Computed values

compound	symmetry	theory	formation energy [eV/atom]
Ta2Nb2C3As	P6_3/mmc	r²SCAN	-0.70